compound  symmetry  system  method  result
BaAg2SnS4  I222, #23  -  AMSET without the carriers' screening of phonons (r²SCAN's bands fitted to HSE06's, with spin-orbit coupling)  n-type carrier mobility at 900 K computed with AMSET 15 cm² V⁻¹ s⁻¹; maximum n-type power factor at 900 K (AMSET) 2.9 μW/(cm K²); AMSET-predicted Seebeck coefficient α at 900 K for 10¹⁹ cm⁻³ electron doping -295 μV/K; peak n-type ZT at 900 K with an assumed lattice thermal conductivity 0.23; electron drift mobility along the second-best axis at T = 900 K from AMSET 14 cm² V⁻¹ s⁻¹; intrinsic electron–polar-phonon scattering rate at 900 K 309.1 per ps
PbZrO4  P2/c, #13  temperature: 900, bands: hse06, carriers: electrons, doping: 19  AMSET without the carriers' screening of phonons (r²SCAN's bands fitted to HSE06's, with spin-orbit coupling)  n-type carrier mobility at 900 K computed with AMSET 5 cm² V⁻¹ s⁻¹; electron drift mobility along the second-best axis at T = 900 K from AMSET 7 cm² V⁻¹ s⁻¹; fraction of electron scattering due to polar phonons in the pure crystal at 900 K 96 %; intrinsic electron–polar-phonon scattering rate at 900 K 456.7 per ps; μ_n from AMSET at 900 K and 10¹⁹ electrons/cm³ 5 cm² V⁻¹ s⁻¹; electrical conductivity at an electron concentration of 10¹⁹ cm⁻³ and 900 K (AMSET) 8 S/cm
CaRh2O4  Pnma, #62  -  AMSET without the carriers' screening of phonons (r²SCAN's bands fitted to HSE06's, with spin-orbit coupling)  n-type carrier mobility at 900 K computed with AMSET 3 cm² V⁻¹ s⁻¹; maximum n-type power factor at 900 K (AMSET) 4.9 μW/(cm K²); AMSET-predicted Seebeck coefficient α at 900 K for 10¹⁹ cm⁻³ electron doping -498 μV/K; peak n-type ZT at 900 K with an assumed lattice thermal conductivity 0.36; electron drift mobility along the second-best axis at T = 900 K from AMSET 3 cm² V⁻¹ s⁻¹; intrinsic electron–polar-phonon scattering rate at 900 K 274.1 per ps
olivine-type Ca2GeO4  -  -  AMSET without the carriers' screening of phonons (r²SCAN's bands fitted to HSE06's, with spin-orbit coupling)  n-type carrier mobility at 900 K computed with AMSET 6 cm² V⁻¹ s⁻¹; maximum n-type power factor at 900 K (AMSET) 2.0 μW/(cm K²); AMSET-predicted Seebeck coefficient α at 900 K for 10¹⁹ cm⁻³ electron doping -323 μV/K; peak n-type ZT at 900 K with an assumed lattice thermal conductivity 0.15; electron drift mobility along the second-best axis at T = 900 K from AMSET 6 cm² V⁻¹ s⁻¹; intrinsic electron–polar-phonon scattering rate at 900 K 555.9 per ps
La3AgSnS7  P6_3, #173  -  AMSET without the carriers' screening of phonons (r²SCAN's bands fitted to HSE06's, with spin-orbit coupling)  n-type carrier mobility at 900 K computed with AMSET 2 cm² V⁻¹ s⁻¹; maximum n-type power factor at 900 K (AMSET) 3.6 μW/(cm K²); AMSET-predicted Seebeck coefficient α at 900 K for 10¹⁹ cm⁻³ electron doping -500 μV/K; peak n-type ZT at 900 K with an assumed lattice thermal conductivity 0.30; electron drift mobility along the second-best axis at T = 900 K from AMSET 1 cm² V⁻¹ s⁻¹; intrinsic electron–polar-phonon scattering rate at 900 K 522.7 per ps
La2ZnO4  P4_2/ncm, #138  temperature: 900, bands: hse06, carriers: electrons, doping: 19  AMSET without the carriers' screening of phonons (r²SCAN's bands fitted to HSE06's, with spin-orbit coupling)  n-type carrier mobility at 900 K computed with AMSET 3 cm² V⁻¹ s⁻¹; electron drift mobility along the second-best axis at T = 900 K from AMSET 4 cm² V⁻¹ s⁻¹; fraction of electron scattering due to polar phonons in the pure crystal at 900 K 99 %; intrinsic electron–polar-phonon scattering rate at 900 K 657.8 per ps; μ_n from AMSET at 900 K and 10¹⁹ electrons/cm³ 3 cm² V⁻¹ s⁻¹; electrical conductivity at an electron concentration of 10¹⁹ cm⁻³ and 900 K (AMSET) 5 S/cm
BaLa2O4  Fd-3m, #227  -  AMSET without the carriers' screening of phonons (r²SCAN's bands fitted to HSE06's, with spin-orbit coupling)  n-type carrier mobility at 900 K computed with AMSET 5 cm² V⁻¹ s⁻¹; maximum n-type power factor at 900 K (AMSET) 4.4 μW/(cm K²); AMSET-predicted Seebeck coefficient α at 900 K for 10¹⁹ cm⁻³ electron doping -356 μV/K; peak n-type ZT at 900 K with an assumed lattice thermal conductivity 0.21; electron drift mobility along the second-best axis at T = 900 K from AMSET 5 cm² V⁻¹ s⁻¹; intrinsic electron–polar-phonon scattering rate at 900 K 648.2 per ps
Li2CdO2  P-3m1  -  AMSET without the carriers' screening of phonons (r²SCAN's bands fitted to HSE06's, with spin-orbit coupling)  n-type carrier mobility at 900 K computed with AMSET 8 cm² V⁻¹ s⁻¹; maximum n-type power factor at 900 K (AMSET) 2.3 μW/(cm K²); AMSET-predicted Seebeck coefficient α at 900 K for 10¹⁹ cm⁻³ electron doping -309 μV/K; peak n-type ZT at 900 K with an assumed lattice thermal conductivity 0.17; electron drift mobility along the second-best axis at T = 900 K from AMSET 9 cm² V⁻¹ s⁻¹; intrinsic electron–polar-phonon scattering rate at 900 K 446.0 per ps
Y3CuGeSe7  P6_3, #173  -  AMSET without the carriers' screening of phonons (r²SCAN's bands fitted to HSE06's, with spin-orbit coupling)  n-type carrier mobility at 900 K computed with AMSET 8 cm² V⁻¹ s⁻¹; maximum n-type power factor at 900 K (AMSET) 5.2 μW/(cm K²); AMSET-predicted Seebeck coefficient α at 900 K for 10¹⁹ cm⁻³ electron doping -411 μV/K; peak n-type ZT at 900 K with an assumed lattice thermal conductivity 0.40; electron drift mobility along the second-best axis at T = 900 K from AMSET 5 cm² V⁻¹ s⁻¹; intrinsic electron–polar-phonon scattering rate at 900 K 304.8 per ps
MgHg2Se3  Imm2, #44  temperature: 900, bands: hse06, carriers: electrons, doping: 19  AMSET without the carriers' screening of phonons (r²SCAN's bands fitted to HSE06's, with spin-orbit coupling)  n-type carrier mobility at 900 K computed with AMSET 90 cm² V⁻¹ s⁻¹; electron drift mobility along the second-best axis at T = 900 K from AMSET 85 cm² V⁻¹ s⁻¹; fraction of electron scattering due to polar phonons in the pure crystal at 900 K 97 %; intrinsic electron–polar-phonon scattering rate at 900 K 156.7 per ps; μ_n from AMSET at 900 K and 10¹⁹ electrons/cm³ 77 cm² V⁻¹ s⁻¹; electrical conductivity at an electron concentration of 10¹⁹ cm⁻³ and 900 K (AMSET) 123 S/cm
Sc4Al4O11  P1  -  AMSET without the carriers' screening of phonons (r²SCAN's bands fitted to HSE06's, with spin-orbit coupling)  n-type carrier mobility at 900 K computed with AMSET 0.0 cm² V⁻¹ s⁻¹; maximum n-type power factor at 900 K (AMSET) 1.4 μW/(cm K²); AMSET-predicted Seebeck coefficient α at 900 K for 10¹⁹ cm⁻³ electron doping -572 μV/K; peak n-type ZT at 900 K with an assumed lattice thermal conductivity 0.12; electron drift mobility along the second-best axis at T = 900 K from AMSET 0.0 cm² V⁻¹ s⁻¹; intrinsic electron–polar-phonon scattering rate at 900 K 765.8 per ps
CaZn2Te3  Cc  -  AMSET without the carriers' screening of phonons (r²SCAN's bands fitted to HSE06's, with spin-orbit coupling)  n-type carrier mobility at 900 K computed with AMSET 48 cm² V⁻¹ s⁻¹; maximum n-type power factor at 900 K (AMSET) 4.3 μW/(cm K²); AMSET-predicted Seebeck coefficient α at 900 K for 10¹⁹ cm⁻³ electron doping -242 μV/K; peak n-type ZT at 900 K with an assumed lattice thermal conductivity 0.32; electron drift mobility along the second-best axis at T = 900 K from AMSET 39 cm² V⁻¹ s⁻¹; intrinsic electron–polar-phonon scattering rate at 900 K 129.2 per ps
In6WO12  R-3  -  AMSET without the carriers' screening of phonons (r²SCAN's bands fitted to HSE06's, with spin-orbit coupling)  n-type carrier mobility at 900 K computed with AMSET 14 cm² V⁻¹ s⁻¹; maximum n-type power factor at 900 K (AMSET) 2.0 μW/(cm K²); AMSET-predicted Seebeck coefficient α at 900 K for 10¹⁹ cm⁻³ electron doping -261 μV/K; peak n-type ZT at 900 K with an assumed lattice thermal conductivity 0.16; electron drift mobility along the second-best axis at T = 900 K from AMSET 14 cm² V⁻¹ s⁻¹; intrinsic electron–polar-phonon scattering rate at 900 K 391.5 per ps
Mg2CdO3  P-3m1  -  AMSET without the carriers' screening of phonons (r²SCAN's bands fitted to HSE06's, with spin-orbit coupling)  n-type carrier mobility at 900 K computed with AMSET 13 cm² V⁻¹ s⁻¹; maximum n-type power factor at 900 K (AMSET) 2.1 μW/(cm K²); AMSET-predicted Seebeck coefficient α at 900 K for 10¹⁹ cm⁻³ electron doping -271 μV/K; peak n-type ZT at 900 K with an assumed lattice thermal conductivity 0.16; electron drift mobility along the second-best axis at T = 900 K from AMSET 13 cm² V⁻¹ s⁻¹; intrinsic electron–polar-phonon scattering rate at 900 K 373.1 per ps
La(CN2)Br  P21/m  -  AMSET without the carriers' screening of phonons (r²SCAN's bands fitted to HSE06's, with spin-orbit coupling)  n-type carrier mobility at 900 K computed with AMSET 1 cm² V⁻¹ s⁻¹; maximum n-type power factor at 900 K (AMSET) 3.7 μW/(cm K²); AMSET-predicted Seebeck coefficient α at 900 K for 10¹⁹ cm⁻³ electron doping -512 μV/K; peak n-type ZT at 900 K with an assumed lattice thermal conductivity 0.29; electron drift mobility along the second-best axis at T = 900 K from AMSET 1 cm² V⁻¹ s⁻¹; intrinsic electron–polar-phonon scattering rate at 900 K 889.5 per ps
La2CdO4  Fd-3m  -  AMSET without the carriers' screening of phonons (r²SCAN's bands fitted to HSE06's, with spin-orbit coupling)  n-type carrier mobility at 900 K computed with AMSET 9 cm² V⁻¹ s⁻¹; maximum n-type power factor at 900 K (AMSET) 2.3 μW/(cm K²); AMSET-predicted Seebeck coefficient α at 900 K for 10¹⁹ cm⁻³ electron doping -295 μV/K; peak n-type ZT at 900 K with an assumed lattice thermal conductivity 0.17; electron drift mobility along the second-best axis at T = 900 K from AMSET 9 cm² V⁻¹ s⁻¹; intrinsic electron–polar-phonon scattering rate at 900 K 458.9 per ps